Within DFT (PBE), neutral O in an interstitial position in rock-salt scandium phosphide (supercell of 32 atoms) is found to have a DOS near EF (about ±0.4 eV) of 0.143 states/eV per atom. Within HSE06@PBE, GeS₄Zn₂(101) [#121] (thickness t = 9.3 Å) is found to have a computed smallest direct gap of 3.782 eV. Within MACE-MPA-0 (machine-learned potential), the (11-20) surface of ScCu2InO4 [P-3m1] (4.8 Å film) is found to have a surface energy of 0.98 J/m^2. C on the N site (next to 3 Ge) in ordered Ge₁.₅Si₁.₅N₄ [#174] (1/16 substitution) was studied in DFT (PBEsol) (remark: doubtful), where its total spin moment per cell equals 0.500 Bohr magnetons and its largest atomic spin magnetic moment equals 0.119 Bohr magnetons. Within DFT (PBEsol), HfN₃Ti₂ [#164] is found to have a DOS near EF (about ±0.2 eV) of 0.354 states/eV per atom. Within AM05, the (110) surface of LiBi [P4/mmm] (9.4 Å film) is found to have a work function of 3.49 eV. Within DFT (LDA), the (11-20) surface of delafossite PdCoO2 [R-3m] (5.6 Å film) (remark: doubtful: it includes the strain energy of another functional's geometry) is found to have a surface energy of 1.97 J/m^2. Zn substituting for Al (site 1 of 2) in TiNbRu4Al2 [P4/mmm] (1 in 8) was studied in DFT (r2SCAN), where its DOS near EF (about ±0.4 eV) equals 0.648 states/eV per atom. Ge₂HfO₈Sn [#3] was studied in DFT (PBEsol) (remark: doubtful), where its harmonic average of the effective mass of holes over crystal directions equals 1.962 m₀. Within DFT (LDA), neutral antisite In on the Te sublattice (next to 3 Ga) in ordered In₀.₅Ga₀.₅Te [#187] (32-atom cell, chemical potentials of the pure elements) (remark: doubtful: it includes the strain energy of another functional's geometry) is found to have a formation enthalpy of 1.85 eV. Within PET-OMAD-S (machine-learned potential), ordered Ge₂.₅Si₀.₅C [#156] is found to have a heat of formation of 0.47 eV/atom. Within RPBE+D3, ordered Bi₂S₁.₅Te₁.₅(010) [#8] (thickness t = 4.2 Å) is found to have a valence band maximum below the vacuum level of 4.72 eV. The (001) surface of Ag [Fm-3m] (10.1 Å film) was studied in DFT (PBEsol), where its DOS near EF (about ±0.2 eV) equals 0.242 states/eV per atom. Within HSE06@PBE, tetragonal strontium hafnate is found to have a computed VBM–CBM gap of 5.95 eV. Experiment gives SrHfO3 (cubic perovskite, Pm-3m) a band gap of 6.1 eV. Within WC, rutile chromium dioxide(001) [#136] (thickness t = 5.8 Å) is found to have a computed VBM–CBM gap of 0.59 eV. Within DFT (LDA), NiAs-type chromium antimonide(10-10) (thickness t = 10.4 Å) (remark: doubtful: a reported test of magnetic order or of stability may not show what is said of it) is found to have a magnetic moment of 1.47 μB/atom. The (100) surface of CeAuSb2 [P4/nmm] (8.8 Å film) was studied in DFT (PBEsol), where its work function equals 3.97 eV. Within DFT (PBEsol), C54-titanium disilicide(100) (thickness t = 4.8 Å) is found to have a DOS near EF (about ±0.2 eV) of 0.627 states/eV per atom. Ge substituting for N (next to 5 Sc and 1 Y) in YSc2N3 [Cmcm] (1 in 12) was studied in DFT (PBEsol), where its computed E_LUMO − E_HOMO equals 0.000 eV. An ultrathin sheet of brucite-type FeH₂O₂ (2-layer slab) was studied in rev-vdW-DF2, where its height difference Δz between the highest and lowest atoms equals 8.838 Å and its average spacing between neighboring layers equals 4.686 Å. The (100) surface of ZrSiS [P4/nmm] (7.0 Å film) was studied in DFT (r2SCAN), where its electron affinity (EA) equals 4.74 eV. S on the P site (site 2 of 3) in BGa₂P₃ [#9] (1/18 substitution) was studied in DFT (r2SCAN) (remark: doubtful), where its substitution energy E_sub equals 0.77 eV. In3Ga2P3As2 [Imm2] was studied in PBE0, where its computed smallest direct gap equals 2.014 eV. Within DFT (PBEsol), HfTiGe2Si2 [C2] is found to have an a-axis lattice constant of 4.995 Å, a lattice parameter b of 8.542 Å, a lattice parameter c of 5.066 Å, a volumetric mass density of 7.550 g/cm³, a nearest-neighbor distance averaged over all atoms of 2.621 Å and a conventional-cell β of 119.5 °.